DFT results

ordered In0.5Ga0.5Se (space group R3m), Hg_Ga defect, 1-in-7 replacement
functional: PET-OMat-S+D3(BJ) (machine-learned potential)
substitution energy E_sub: 0.77 eV

aluminum phosphide (AlP) (space group Imm2), S_P defect, -1% biaxial strain in the (110) plane, 1/16 doping
functional: LAK
remark: doubtful: it includes the strain energy of another functional's geometry
substitution energy E_sub: 0.67 eV

tantalum digermanide (TaGe2) (space group P3212), As_Ge defect, 1-in-18 replacement
functional: optB88-vdW
remark: doubtful: it includes the strain energy of another functional's geometry
substitution energy E_sub: 0.16 eV

ordered Sn0.2Si0.8C (space group R3m), Bi_Si defect (site 3 of 4), 1-in-16 replacement
functional: vdW-DF-C09
remark: doubtful: it includes the strain energy of another functional's geometry
substitution energy E_sub: 5.56 eV

Ac2O2BrCl (space group P4mm), Se_Cl defect, 1-in-4 replacement
functional: r²SCAN
substitution energy E_sub: 3.14 eV

ordered Sn0.25Si0.75O2 (space group Immm), Bi_Sn defect, 1-in-4 replacement
functional: r²SCAN
substitution energy E_sub: 5.07 eV

In5Th3 (space group Cmcm), Pb_In defect (site 2 of 3), 1-in-20 replacement
functional: r²SCAN
substitution energy E_sub: 0.24 eV

Te2Se (space group C2), Br_Se defect, 1-in-8 replacement
functional: optB88-vdW
substitution energy E_sub: -0.22 eV

MoW3S3Se5 (space group P3m1), Sb_Se defect (site 4 of 5), 1-in-15 replacement
functional: PBE
remark: doubtful: it includes the strain energy of another functional's geometry
substitution energy E_sub: 2.27 eV

ZnCd5Se6 (space group R3), Al_Cd defect (site 2 of 3), 1-in-10 replacement
functional: PBE
remark: doubtful: it includes the strain energy of another functional's geometry
substitution energy E_sub: 0.40 eV

Mo4TaSc (space group F-43m), Hf_Sc defect, 1-in-4 replacement
functional: PBE
substitution energy E_sub: -0.39 eV

HfZrCN (space group R3m), Na substituting for Hf, 1 in 7
functional: PET-MAD-S 1.6 (machine-learned potential)
substitution energy E_sub: 3.83 eV

Ti2HfN3 (space group P-3m1), Zr_Ti defect, 1-in-8 replacement
functional: optB88-vdW
remark: doubtful: it includes the strain energy of another functional's geometry
substitution energy E_sub: 0.18 eV

Rh3MoZr2 (space group R-3m), Ta_Zr defect, -1.5% biaxial strain in the (0001) plane (cubic {111}), 1 in 8 substituted
functional: PBE
substitution energy E_sub: 0.99 eV

CaIn2Si2 (space group P2), Sb substituting for Si (5-fold site), 1 in 12
functional: PBEsol
substitution energy E_sub: -0.52 eV

nickel oxide (NiO) (space group Fm-3m), F_O defect, 1-in-16 replacement
functional: vdW-DF2
remark: doubtful: it includes the strain energy of another functional's geometry
substitution energy E_sub: -3.44 eV

ordered Ga0.75Al0.25P (space group P-4m2), Si_P defect (next to 4 Ga), 1-in-16 replacement
functional: BLYP
remark: doubtful: it includes the strain energy of another functional's geometry
substitution energy E_sub: 1.67 eV

cobalt (Co) (space group Fm-3m), Ni_Co defect, 1-in-27 replacement
functional: MACE-MPA-0 (machine-learned potential)
substitution energy E_sub: -0.02 eV

InScYN3 (space group P3m1), Ga_In defect, 1-in-4 replacement
functional: PET-OMat-S+D3(BJ) (machine-learned potential)
substitution energy E_sub: -0.12 eV

TaHfBa2O6 (space group P4/mmm), P_O defect (next to 1 Hf and 1 Ta), 1-in-18 replacement
functional: PBE
remark: doubtful
substitution energy E_sub: 5.47 eV

VSi3C4 (space group P3m1), B_C defect (site 4 of 4), 1-in-16 replacement
functional: r²SCAN
remark: doubtful: it includes the strain energy of another functional's geometry
substitution energy E_sub: 1.90 eV

MgLi2Si (space group P-43m), As_Si defect, 1-in-8 replacement
functional: PBEsol
substitution energy E_sub: -0.79 eV

GeSi2N4 (space group Pm), O_N defect (site 4 of 8), 1-in-16 replacement
functional: MACE-MPA-0 (machine-learned potential)
substitution energy E_sub: -1.86 eV

ZrSiC2 (space group P3m1), B_C defect (site 2 of 6), 1-in-24 replacement
functional: r²SCAN
substitution energy E_sub: 1.41 eV

Al5GaP3As3 (space group P1), Se_As defect (site 2 of 3), 1-in-6 replacement
functional: PBE+D3
remark: doubtful: it includes the strain energy of another functional's geometry
substitution energy E_sub: 0.43 eV

WVS3Se (space group P3m1), Sb substituting for V, 1 in 4
functional: LDA
remark: doubtful: it includes the strain energy of another functional's geometry
substitution energy E_sub: 4.63 eV

PtMoSe3Te (space group P3m1), I substituting for Te, 1 in 4
functional: rev-vdW-DF2
substitution energy E_sub: 0.35 eV

stannum indium sulfide (In4SnS8) (space group R3m), Sb_S defect (next to 2 In and 1 Sn), 1-in-16 replacement
functional: PBEsol
substitution energy E_sub: 1.92 eV

willemite-II silicon nitride, B_Si defect, 1-in-12 replacement
functional: SevenNet-0 (machine-learned potential)
substitution energy E_sub: 2.13 eV

Pd2KO3 (space group R-3m), Sr_K defect, 1-in-8 replacement
functional: PBEsol
substitution energy E_sub: -1.67 eV

rock-salt titanium nitride (space group Fm-3m), C_N defect, 1-in-16 replacement
functional: PBE+D2
remark: doubtful: it includes the strain energy of another functional's geometry
substitution energy E_sub: 1.59 eV

Al2Ga3In3As8 (space group P3m1), Si_Ga defect (site 2 of 3), 1-in-9 replacement
functional: PBE
remark: doubtful
substitution energy E_sub: 1.08 eV